Calculated properties

Q: What does DFT-r2SCAN give for CaPd₂Ge₂ (space group I4/mmm)?
A: The crystal density is 7.05 g cm⁻³, the E_hull (compound itself excluded from the hull) is -34 meV/atom, the cohesive energy (E_coh) is 4.34 eV/atom and the DOS at E_F is 0.50 per eV per atom.